Computed values

With r²SCAN on HSE06 geometries, we obtain for a N_O center in bixbyite yttrium oxide (charge +3, spin 1, about C1 symmetry, nucleus: Y with 5 O at 2.15 to 2.30 Å and 1 N at 2.72 Å, 2.72 Å from the atom with the most spin) (remark: this charge is never the stable one; the isotropic part lacks core polarization) an isotropic HFCC of ⁸⁹Y of -1.55 MHz and an Y-89 axial HFCC b (A∥ = a_iso + 2b) of -1.05 MHz.